Calculated properties

When AlCdSbSe in R3m is calculated with DFT (r2SCAN), the lattice thermal conductivity in its best direction at 300 K by the Boltzmann equation in r2SCAN is 9.24 W/(m K).
When AlGa$_2$N$_3$ in Cmc2$_1$ (temperature: 300) is calculated with DFT (r2SCAN), the lattice thermal conductivity in its best direction at 300 K by the Boltzmann equation in r2SCAN is 127.48 W/(m K), the mean lattice thermal conductivity with one isotope of each element at 300 K by the Boltzmann equation in r2SCAN is 126.69 W/(m K), the share of the heat-carrying phonons' scattering that is by four-phonon collisions at 300 K by the Boltzmann equation in r2SCAN is 3.0 %, the free path beyond which half of the heat is carried at 300 K by the Boltzmann equation in r2SCAN is 639.0 nm, the lattice thermal conductivity along a at 300 K by the Boltzmann equation in r2SCAN is 112.59 W/(m K) and the lattice thermal conductivity along b at 300 K by the Boltzmann equation in r2SCAN is 118.46 W/(m K).
When RuSi$_2$ in Cmce is calculated with DFT (r2SCAN), the lattice thermal conductivity in its best direction at 300 K by the Boltzmann equation in r2SCAN is 21.37 W/(m K).
When chalcopyrite SnMgP$_2$ is calculated with r2SCAN+rVV10, the lattice thermal conductivity in its best direction at 300 K by the Boltzmann equation in r2SCAN is 20.36 W/(m K).
We ran DFT (r2SCAN) on Lu$_2$Ba$_2$O$_5$ in Ima2 and found that its lattice thermal conductivity in its best direction at 300 K by the Boltzmann equation in r2SCAN is 2.68 W/(m K).
We ran r2SCAN+rVV10 on Y$_2$SeS$_2$ in Immm and found that its lattice thermal conductivity in its best direction at 300 K by the Boltzmann equation in r2SCAN is 11.07 W/(m K).
We ran DFT (r2SCAN) on TlAs$_3$O$_8$ in P$\bar{3}$ and found that its lattice thermal conductivity in its best direction at 300 K by the Boltzmann equation in r2SCAN is 1.57 W/(m K).
When BeCdS$_2$ in I$\bar{4}$2d is calculated with DFT (r2SCAN), the lattice thermal conductivity in its best direction at 300 K by the Boltzmann equation in r2SCAN is 9.90 W/(m K).
We ran r2SCAN+rVV10 on BaP$_2$ in P2$_1$/c and found that its lattice thermal conductivity in its best direction at 300 K by the Boltzmann equation in r2SCAN is 0.85 W/(m K).
We ran DFT (r2SCAN) on Zn2MoO4(SeO3) in P21 and found that its lattice thermal conductivity in its best direction at 300 K by the Boltzmann equation in r2SCAN is 1.42 W/(m K).
We ran DFT (r2SCAN) on Ga$_2$Si$_2$O$_7$ in P2$_1$/c and found that its lattice thermal conductivity in its best direction at 300 K by the Boltzmann equation in r2SCAN is 11.51 W/(m K).
We ran r2SCAN+rVV10 on CdCu$_2$SiSe$_4$ in Pmn2$_1$ and found that its lattice thermal conductivity in its best direction at 300 K by the Boltzmann equation in r2SCAN is 3.13 W/(m K).